When ordered Ba₀.₅Ca₀.₅TiO₃ (P4/mmm, #123) (+1.5% biaxial strain parallel to (110)) is calculated with r2SCAN, the calculated direct band gap is 2.406 eV.
We ran PBE on RuNi (R-3m) (+1.6% biaxial strain in the (0001) plane) and found that its calculated Eg is 0.00 eV.
When RuCo₃ (R3̄m, #166) is calculated with PET-OMat-S (machine-learned potential), the V/N is 11.8 Å³/atom.
We ran HSE06@PBE on a freestanding sheet of InGe₂SbS₅ (+1.2% in-plane biaxial strain) and found that its calculated Eg is 1.18 eV.
We ran MS2 on Ag₄AsF (R3̄m, #166) (remark: doubtful: it includes the strain energy of another functional's geometry) and found that its ΔEf is -0.18 eV/atom.
When CrNbTe4 (P2/m) is calculated with rev-vdW-DF2, the average of the 6 shortest interatomic distances from the Nb site is 2.795 Å.
When MnIrCoNi5 (Pmmm) is calculated with SevenNet-0 (machine-learned potential), the arithmetic mean of the Voigt and Reuss shear moduli is 61.40 GPa, the modulus of elasticity (Hill average) is 166.5 GPa, the Hill-averaged Poisson ratio is 0.356, the vL (polycrystal) is 5.042 km/s, the vt (polycrystal) is 2.383 km/s and the elastic Debye temperature θD is 353.6 K.
When YAu2Tl (Fm-3m) (at 1.5 GPa) is calculated with PBEsol, the lowest Γ-point phonon frequency excluding acoustic modes (imaginary reported as negative) is 73.00 cm⁻¹.
When ordered In₀.₅Ga₀.₅S (R3m, #160) is calculated with PET-MAD-S 1.6+D3(BJ) (machine-learned potential), the V/N is 23.7 Å³/atom.
When La₂GaYO₆ (R3̄, #148) is calculated with WC, the mh* (harmonic average over directions) is 1.289 mₑ.
When ZrCo₆Ge₆ (P6/mmm, #191) is calculated with WC, the D(E) averaged from about 0.4 eV below to about 0.4 eV above EF is 0.766 states/eV per atom.
In experiments on unstrained RbCl (Fm-3m), the band gap is 8.3 eV. When rubidium chloride (Fm3̄m, #225) (lattice fixed to that of KCl) is calculated with GW (G0W0 from LDA), the calculated direct band gap is 8.145 eV.